First-principles data

AgCr2Te3I (R-3m)
functional: r2SCAN meta-GGA
crystal density: 6.07 g/cc
formation energy with respect to competing phases: 41 meV atom⁻¹
atomisation energy per atom: 2.94 eV/atom
total density of states (TDOS) at EF: 0.18 per eV per atom

Pb2LuNbO6 (R3)
functional: r2SCAN meta-GGA
crystal density: 8.99 g/cc
formation energy with respect to competing phases: 35 meV atom⁻¹
atomisation energy per atom: 5.86 eV/atom

copper gallium aluminum selenide Cu2GaAlSe4 (Pc)
functional: r2SCAN meta-GGA
crystal density: 5.16 g/cc
formation energy with respect to competing phases: 1 meV atom⁻¹
atomisation energy per atom: 3.70 eV/atom

TeCl (C2/m)
functional: r2SCAN+D4
crystal density: 4.51 g/cc
formation energy with respect to competing phases: 31 meV atom⁻¹

cesium scandium iodide CsScI3 (P63/mmc)
functional: r2SCAN+rVV10
crystal density: 4.65 g/cc
formation energy with respect to competing phases: 35 meV atom⁻¹
atomisation energy per atom: 3.37 eV/atom

NH4FeS2 (C2/c)
functional: r2SCAN meta-GGA
crystal density: 2.17 g/cc
formation energy with respect to competing phases: -44 meV atom⁻¹
atomisation energy per atom: 3.55 eV/atom

FeNiBe4 (P4/mmm)
functional: r2SCAN meta-GGA
crystal density: 4.78 g/cc
formation energy with respect to competing phases: 95 meV atom⁻¹
atomisation energy per atom: 4.28 eV/atom
total density of states (TDOS) at EF: 0.26 per eV per atom

CrSCl (F-43m)
functional: DFT (PBE)
crystal density: 3.15 g/cc
formation energy with respect to competing phases: 34 meV atom⁻¹
atomisation energy per atom: 3.77 eV/atom

lithium copper uranium oxide LiCu3UO8 (P3m1)
functional: r2SCAN meta-GGA
crystal density: 6.74 g/cc
formation energy with respect to competing phases: 105 meV atom⁻¹
atomisation energy per atom: 4.73 eV/atom
total density of states (TDOS) at EF: 0.10 per eV per atom

Mg-Pt-Be compound Mg2PtBe (P63/mmc)
functional: r2SCAN+rVV10
crystal density: 6.57 g/cc
formation energy with respect to competing phases: 95 meV atom⁻¹
atomisation energy per atom: 3.90 eV/atom
total density of states (TDOS) at EF: 0.41 per eV per atom

nickel manganese oxide NiMn2O4 (P4122)
functional: r2SCAN meta-GGA
crystal density: 5.30 g/cc
formation energy with respect to competing phases: -7 meV atom⁻¹
atomisation energy per atom: 5.05 eV/atom

BaGeAs2 (I-42d), treated as non-magnetic
functional: DFT (PBE)
crystal density: 5.13 g/cc
atomisation energy per atom: 3.47 eV/atom
total density of states (TDOS) at EF: 0.01 per eV per atom

Dy2O2Te (I4/mmm)
functional: r2SCAN+rVV10
crystal density: 8.59 g/cc
formation energy with respect to competing phases: -145 meV atom⁻¹

Ni-Sn compound NiSn3 (Cmce)
functional: r2SCAN meta-GGA
crystal density: 8.08 g/cc
formation energy with respect to competing phases: 85 meV atom⁻¹
atomisation energy per atom: 3.63 eV/atom
total density of states (TDOS) at EF: 0.36 per eV per atom

NbRh2B2 (Cc)
functional: r2SCAN meta-GGA
crystal density: 9.41 g/cc
formation energy with respect to competing phases: -8 meV atom⁻¹
atomisation energy per atom: 6.55 eV/atom
total density of states (TDOS) at EF: 0.36 per eV per atom

Pd4BiSb12 (P21)
functional: r2SCAN meta-GGA
crystal density: 7.82 g/cc
formation energy with respect to competing phases: 49 meV atom⁻¹
atomisation energy per atom: 3.09 eV/atom
total density of states (TDOS) at EF: 0.30 per eV per atom

ScTiNi2Si2 (Pmn21)
functional: r2SCAN meta-GGA
crystal density: 5.33 g/cc
formation energy with respect to competing phases: 47 meV atom⁻¹
atomisation energy per atom: 5.40 eV/atom
total density of states (TDOS) at EF: 0.62 per eV per atom

Cs3TeI (Pnma)
functional: DFT (PBE)
crystal density: 3.43 g/cc
formation energy with respect to competing phases: 35 meV atom⁻¹
atomisation energy per atom: 2.39 eV/atom

bismuth palladium oxide BiPd2O4 (P-1)
functional: r2SCAN meta-GGA
crystal density: 8.93 g/cc
formation energy with respect to competing phases: -35 meV atom⁻¹
atomisation energy per atom: 3.98 eV/atom
total density of states (TDOS) at EF: 0.25 per eV per atom

CoB2O4F2 (Cm)
functional: r2SCAN+rVV10
crystal density: 4.10 g/cc
formation energy with respect to competing phases: 104 meV atom⁻¹
atomisation energy per atom: 5.55 eV/atom

barium neodymium copper selenide BaNdCuSe3 (Cmcm)
functional: DFT (PBE)
crystal density: 5.85 g/cc
formation energy with respect to competing phases: -56 meV atom⁻¹

LaFeO3 perovskite (Pnma)
functional: PBE+U
crystal density: 6.43 g/cc
measured: density = 6.656 g/cm³ (orthorhombic perovskite, Pbnm setting, X-ray density)

Ho-Ir compound HoIr (Pm-3m)
functional: DFT (PBE)
crystal density: 14.96 g/cc
formation energy with respect to competing phases: -17 meV atom⁻¹
total density of states (TDOS) at EF: 0.44 per eV per atom

Mg-Pt-In compound MgPt2In (I4/mmm)
functional: r2SCAN meta-GGA
crystal density: 13.33 g/cc
atomisation energy per atom: 4.62 eV/atom
total density of states (TDOS) at EF: 0.22 per eV per atom